DFT results

Ni diffusion along the Σ5 (001) twist grain boundary in fcc Cu was studied in PBEsol (remark: the same calculation in r2SCAN missed its lab check; may depend on the cell's width), where its energy penalty for Ni as an interstitial or interstitialcy relative to its most stable state there equals 0.72 eV.